DFT-r2SCAN predicts that monoclinic Li2ThTl2S4 (lithium thorium thallium sulfide) in C2/m has a lattice constant a of 15.01 Å, a lattice constant b of 4.173 Å and a lattice constant c of 7.513 Å.
DFT-r2SCAN gives hexagonal Sr-Al-Sn compound Sr5Al5Sn in P-6m2 a lattice constant a of 5.830 Å and a lattice constant c of 10.80 Å.
DFT-r2SCAN gives orthorhombic Mg3CdZn2O6 (magnesium cadmium zinc oxide) in Pmm2 a lattice constant a of 3.279 Å, a lattice constant b of 3.282 Å and a lattice constant c of 13.92 Å.
DFT-r2SCAN predicts that rhombohedral MoCo2Si3 (molybdenum cobalt silicide) in R3m has a lattice constant a of 3.810 Å, a lattice constant c of 19.00 Å, a density of 6.215 g/cm³, a mean distance to the nearest neighbour of 2.322 Å and a mean distance from Co to its 8 nearest neighbours of 2.348 Å.